{"compound": "normal spinel magnesium aluminium oxide", "system": "Ge_Al", "method": "DD-RSH-CAM", "remark": "this method missed its lab check", "highest stable charge [e]": 1, "lowest stable charge [e]": -1}
{"compound": "wet-etch step in which HF in water breaks the Si-Ge bond of the SiGe cluster model SiH2(GeH3)-GeH3", "system": "extra explicit waters: 3, etchant: 1 M, mechanism: associative", "method": "ωB97M-V/SMD//B3LYP-D4", "remark": "this method missed its lab check", "Gibbs energy of the reactant complex relative to the separated reactants (25 °C) [kJ/mol]": 27.6, "Gibbs energy of the first intermediate relative to the separated reactants (adduct, 25 °C) [kJ/mol]": 77.3, "Gibbs energy of the second transition state relative to the separated reactants (Si-Ge breaks, 25 °C) [kJ/mol]": 91.3, "Gibbs energy of the second intermediate relative to the separated reactants (with the bond broken and a new group on the center, 25 °C) [kJ/mol]": 86.5, "Gibbs energy of the product complex relative to the separated reactants (25 °C) [kJ/mol]": -39.3}
{"compound": "freestanding (100)-oriented Hf0.5Zr0.5O2 thin film 6 cation layers thick, cut from the ferroelectric orthorhombic Pca2_1 phase", "system": "polar axis c, Hf and Zr in alternate planes, 1×2 cell, bare, doped with 1 Ti for Hf per 51 Å² cell, dopants in the second cation layer at the face with the lower vacuum level before doping", "method": "one-shot HSE06 on r2SCAN+rVV10 orbitals and geometries", "remark": "not checked against measurements; the k-mesh can miss a band edge", "ionisation energy (face with the higher vacuum level before doping) [eV]": 8.36, "ionisation energy (face with the lower vacuum level before doping) [eV]": 8.20, "electron affinity (face with the higher vacuum level before doping) [eV]": 3.44, "electron affinity (face with the lower vacuum level before doping) [eV]": 3.29, "calculated band gap (counting any surface states) [eV]": 4.91}
{"compound": "cubic cobalt monosilicide", "space_group": "P2_13", "system": "V_Si", "method": "r2SCAN", "remark": "it's magnetic in only some functionals", "relaxation volume (216-site supercell) [Å³]": -0.7, "distance from the vacant site to the nearest Co atom [Å]": 2.30}